First-principles data

When monoclinic Zr2Se3 (10-1) (C2/m, no. 12) is calculated with r2SCAN+rVV10, the work function is 4.0 eV.
We ran Boltzmann equation in r2SCAN on monoclinic BaSiO3 (barium metasilicate) (P2_1/c, no. 14) and found that its share of the lattice thermal conductivity that is tunnelling between modes at 300 K by the Boltzmann equation in r2SCAN is 16.78 %, its ratio of the lattice thermal conductivity in r2SCAN at 300 K in the best direction to that in the worst is 1.17, its lattice thermal conductivity in r2SCAN at 300 K in the worst direction is 1.60 W/(m K), its mean width of the phonons, as a share of their frequency, in r2SCAN at 300 K is 2.4 % and its mean lattice thermal conductivity at 300 K by the Boltzmann equation in r2SCAN is 1.74 W/(m K).
When orthorhombic CdBaS2 (001) (Pnma, no. 62) is calculated with r2SCAN+rVV10, the surface energy is 0.7 J/m².
We ran r2SCAN, from the optical spectrum on monoclinic VTi5C3 (C2/m, no. 12) and found that its plasma energy of the free electrons is 3.07 eV.